## GaF3(01-12) at its fivefold site, reaction GaI2* + F* + SiI4(g) → GaI3* + SiFI3(g) at a top Ga atom (originally bonded to 5 F), 2.01 nm² cell
rev-vdW-DF2//r2SCAN+rVV10 results
remark: not checked against measurements; a state may be metastable
reaction energy of the ligand uptake step: -0.12 eV

## HfF4 in amorphous form, reaction HfBr3* + F* + HBr(g) → HfBr4* + HF(g) at a top Hf atom (originally bonded to 6 F), 1.39 nm² cell
r2SCAN+rVV10 results
remark: not checked against measurements; a state may be metastable; one site of one small amorphous model
reaction energy of the ligand uptake step: 0.91 eV

## LaF3(0001) surface, reaction La* + N2H4(g) → La(N2H4)* at a top La atom (originally bonded to 9 F), 1.33 nm² cell
rev-vdW-DF2//r2SCAN+rVV10 results
remark: not checked against measurements
reaction energy of the ligand uptake step: -0.98 eV

## HfF4(100), reaction Hf(OCH3)2* + F* + Si(CH3)3(OCH3)(g) → Hf(OCH3)3* + SiF(CH3)3(g) at a top Hf atom (originally bonded to 6 F), 1.52 nm² cell
rev-vdW-DF2//r2SCAN+rVV10 results
remark: not checked against measurements; a state may be metastable
reaction energy of the ligand uptake step: -0.07 eV

## a-Al2O3 with 7.2 F/nm², reaction Al* + F* + C2H6(g) → Al(C2H5)* + HF(g) at a top Al atom (originally bonded to 2 O and 2 F), 1.11 nm² cell
ωB97M-V//r2SCAN+rVV10 results
remark: not checked against measurements; one patch of a glass that a learned potential made; the surface is metastable, as it has a lower form
reaction energy of the ligand uptake step: 1.86 eV

## a-HfO2 with 6.7 F/nm², reaction HfI3* + F* + SiI4(g) → HfI4* + SiFI3(g) at a top Hf atom (originally bonded to 5 F and 1 O), 1.19 nm² cell
r2SCAN+rVV10 results
remark: not checked against measurements; a state may be metastable; one patch of a glass that a learned potential made; the surface is metastable, as it has a lower form
reaction energy of the ligand uptake step: -0.24 eV

## α-AlF3(01-12) decorated with a single added AlF3 unit, reaction AlCl* + F* + HCl(g) → AlCl2* + HF(g) at the added Al atom (originally bonded to 5 F), 1.92 nm² cell
rev-vdW-DF2//r2SCAN+rVV10 results
remark: not checked against measurements; a state may be metastable
reaction energy of the ligand uptake step: 0.40 eV

## InF3(01-12) surface, reaction In(acac)2* + F* + Hacac(g) → In(acac)3* + HF(g) at a top In atom (originally bonded to 6 F), 1.17 nm² cell
r2SCAN+rVV10 results
remark: not checked against measurements; a state may be metastable; crowded by its periodic images
reaction energy of the ligand uptake step: 0.86 eV

## ScF3(100) at its fivefold site, reaction Sc* + CO(g) → Sc(CO)* at a top Sc atom (originally bonded to 5 F), 1.62 nm² cell
ωB97M-V//r2SCAN+rVV10 results
remark: not checked against measurements
reaction energy of the ligand uptake step: -0.66 eV

## β-ZrF4(100), reaction Zr* + F* + SiI4(g) → ZrI* + SiFI3(g) at a top Zr atom (originally bonded to 6 F), 1.54 nm² cell
rev-vdW-DF2//r2SCAN+rVV10 results
remark: not checked against measurements
reaction energy of the ligand uptake step: -0.09 eV

## YF3(010) surface, reaction Y(CH3)* + F* + CH4(g) → Y(CH3)2* + HF(g) at a top Y atom (originally bonded to 8 F), 1.66 nm² cell
RPBE//r2SCAN+rVV10 results
remark: not checked against measurements
reaction energy of the ligand uptake step: 3.05 eV

## β-Ga2O3(010) slab with a fluorinated surface holding 11.6 F per nm², reaction Ga(py)* + pyridine(g) → Ga(py)2* (py = pyridine) at a top Ga atom (originally bonded to 3 F and 2 O), 1.37 nm² cell
RPBE//r2SCAN+rVV10 results
remark: not checked against measurements; a state may be metastable; crowded by its periodic images; the surface is metastable, as it has a lower form
reaction energy of the ligand uptake step: 0.46 eV